Calculated properties

According to PBE+D3, Mg2AsCl (space group #160) (ε_biax = -1.5% in the (0001) plane) has a ΔE vs. the undeformed cell of 2.976 meV atom⁻¹ and an average in-plane stress (σxx + σyy)/2 (tensile > 0) of -1.258 GPa.
At the r²SCAN level, Sr3Zr2S4Te3 (space group #107) (remark: doubtful: it includes the strain energy of another functional's geometry) shows a ΔEf of -1.66 eV per atom.
According to PBEsol, ordered Mg0.25Cd0.75S (space group #6) has a ΔEf of -0.82 eV per atom.
According to MACE-MPA-0 (machine-learned potential), TiWSi4 (space group #38) (remark: doubtful: it relaxed to a cell whose proportions differ from the given one's by over 8%) has a ΔEf of -0.29 eV per atom.